Simulation summary

| Compound | Space group | Case | Functional | Remark | Result |
|---|---|---|---|---|---|
| TaWMo2S8 | Pm, #6 | neutral W-on-Mo antisite (W_Mo) (site 2 of 2), 24-atom supercell, elemental reference states | PET-OMAD-S (machine-learned potential) | doubtful: it includes the strain energy of another functional's geometry | ΔEf 0.2 eV |
| RhIn4 | P2/m | neutral In-on-Rh antisite, 30-atom cell, In-rich | PBEsol | - | ΔEf 0.9 eV |
| NbMoSn4 | I4/mcm | - | SevenNet-l3i5 (machine-learned potential) | - | heat of formation 0.0 eV/atom |
| Fe5Co2Ni | Pm, #6 | neutral vacant Co site (Va_Co) (8-fold site), 32 atoms per supercell | r2SCAN | - | density of states within about 0.4 eV of the Fermi energy 0.604 states/eV per atom; spin polarization near the Fermi level -57.89 %; total spin moment per cell 71.34 μB; largest on-site spin moment 2.985 μB |
| Sc2AuGa3 | P3m1 | (11-20) surface, 10.8 Å film | PBEsol | - | electron work function 4.3 eV |
| Ga2AlN3 | Cc, #9 | Cd-on-Al substitution (Cd_Al), sublattice concentration 1/6 | PBEsol | doubtful: the moment doesn't fit the electron count, so bands are partly filled on this k-mesh | total spin moment per cell 0.874 μB; largest on-site spin moment 0.142 μB |
| La2ScPdO6 | C2/m, #12 | - | vdW-DF2 | doubtful: the average over energy may be far from the value at the Fermi level itself, and can even change the other way | density of states within about 0.4 eV of the Fermi energy 0.249 states/eV per atom |
| CrIr8 | I4/mmm | Au substituting for Ir (next to 1 Cr and 11 Ir), 1 in 24 | r²SCAN+rVV10+SOC | doubtful: it includes the strain energy of another functional's geometry | substitution energy 1.2 eV |
| Zr2TiIr2In3 | Amm2, #38 | Ta-on-Zr substitution (Ta_Zr), sublattice concentration 1/6 | PBEsol | - | density of states within about 0.4 eV of the Fermi energy 0.513 states/eV per atom |
| TiPdGe | F-43m, #216 | neutral vacant Ge site (Va_Ge), 48 atoms per supercell | r2SCAN | - | average nearest-neighbor outward relaxation at the defect site -0.071 angstrom; largest atomic shift in the host crystal 0.081 angstrom |
| Ti2NbSi6 | C222, #21 | neutral vacant Si site (Va_Si) (14-fold site), 36-atom supercell, elemental reference states | r2SCAN | - | ΔEf 2.8 eV |
| H2MnOCl2(100) | Pnma, #62 | 4.4 Å thick film | r2SCAN | - | E_surf 0.2 J/m2 |
| NbV4Fe5 | P4/mmm | Co substituting for Fe (14-fold site), 1 in 20 | r2SCAN | doubtful | density of states within about 0.4 eV of the Fermi energy 0.899 states/eV per atom; spin polarization near the Fermi level 17.79 %; total spin moment per cell 18.78 μB; largest on-site spin moment 2.438 μB |
| Ca3CuN2O(110) | P4/mmm, #123 | 9.8 Å thick film | BEEF-vdW | doubtful: it includes the strain energy of another functional's geometry | E_surf 0.7 J/m2 |
| Fe3Co2Pt4 | C2/m, #12 | - | GAM | - | density of states within about 0.4 eV of the Fermi energy 0.826 states/eV per atom; spin polarization near the Fermi level -66.28 %; largest on-site spin moment 3.207 μB |
| AgCd2InSe4 | I-42m | Zn substituting for Ag, 1 in 4 | HSE06 | - | theoretical largest Eg near the Fermi energy 1.042 eV; theoretical HOMO-LUMO energy gap ΔEHL 0.000 eV |
| Zn2SSe | Pmc21 | neutral Se vacancy (site 1 of 2), 32-atom cell, from the pure elements | HSE06 | doubtful: it includes the strain energy of another functional's geometry | ΔEf 3.4 eV |
| Ir3CuZn4(100) | I4/mmm, #139 | 10.5 Å thick film | rev-vdW-DF2 | - | density of states within about 0.2 eV of the Fermi energy 0.451 states/eV per atom |
| naquite (iron monosilicide) | - | Ge-on-Fe substitution (Ge_Fe), sublattice concentration 1/16 | PBEsol+SOC | - | total spin moment per cell 2.002 μB; largest on-site spin moment 0.417 μB; maximum absolute m_orb over all atomic sites 0.009 μB |
| BaMgPF(100) | P4/nmm, #129 | 8.6 Å thick film | vdW-DF-C09 | - | electron affinity χ 1.8 eV |
| Sc5Co4Cu | P4/mmm | (101) surface, 12.0 Å film | HSE06 | - | density of states within about 0.2 eV of the Fermi energy 0.311 states/eV per atom |
| LiNi2P2 | I4/mmm | - | mBEEF | - | density of states within about 0.4 eV of the Fermi energy 0.488 states/eV per atom |
| Ti3W | Cmcm, #63 | neutral vacant Ti site (Va_Ti) (14-fold site), W-rich case, periodic cell with 32 atoms | PET-OMAD-S (machine-learned potential) | - | ΔEf 1.8 eV |
| CN5H4Cl | Cc, #9 | Te-on-Cl substitution (Te_Cl), sublattice concentration 1/4 | r2SCAN | - | total spin moment per cell 1 μB; largest on-site spin moment 0.277 μB |